Computed values

Mo_Si near the amorphous SiO₂/MoS₂ monolayer heterointerface, site in the amorphous SiO₂ film, 6.9 Å off interface 2, CN = 4 (O) by TASK (remark: one site in one model; shallow levels aren't counted) → equilibrium charge state at EF = E_VBM of monolayer MoS₂ 1 e, net charge of the most stable defect state when the Fermi level is aligned with the CBM of the MoS₂ monolayer 0.00 e